* hexagonal Ga2S3, H_i: r²SCAN with HSE06 band edges transition level above valence band (+1/-1) 2.03 eV, transition level below conduction band (+1/-1) 0.90 eV
* SnTiO3 (space group #11), N_O, site 2e at 0.31 0.25 0.39: r²SCAN+rVV10 with HSE06 band edges (remark: further charges may be stable) unpaired electrons (charge +3) 0.00, unpaired electrons (charge +2) 1, unpaired electrons (charge +1) 0.00, unpaired electrons (charge -1) 0.00